First-principles data

- a-Si2N2O with 1.7 NH2/nm², 3.4 OH/nm² and 3.4 NH/nm², surface N atom (bonded to 2 H and 2 Si; donating an H bond to N, donating an H bond to O, donating an H bond to S; 2.1 Å below the adsorbate-free surface's top heavy atom) beside reacted MeSO3H (split into CH3O3S (with no bond to the surface) and H (on N)), coverage 0.85 per nm²: r2SCAN+rVV10 (remark: one small patch, and a learned potential made the glass; the surface is metastable, as it has a lower form; other products may be lower) shortest bond length N-H 1.03 Å, longest bond length N-H 1.07 Å, bond length N-Si 1.79 Å, hydrogen-bond length from H to its acceptor (donated to N) 2.13 Å, hydrogen-bond length from H to its acceptor (donated to S) 2.65 Å, hydrogen-bond length from H to its acceptor (donated to O) 1.59 Å